First-principles data

4H-SiC in P63mc, interstitial P, 4H polytype, charge +3, no free-carrier scattering, averaged over directions by r2SCAN + T-matrix and Boltzmann transport (remark: this method missed its lab check on dopants that give free carriers; the defect's scattering is probably a little low) → lattice thermal conductivity at 300 K (1e17 defects/cm³) 428 W/(m K), lattice thermal conductivity at 300 K (1e18 defects/cm³) 422 W/(m K), lattice thermal conductivity at 300 K (1e19 defects/cm³) 376 W/(m K), lattice thermal conductivity at 300 K (1e20 defects/cm³) 247 W/(m K), lattice thermal conductivity at 300 K (1e21 defects/cm³) 117 W/(m K)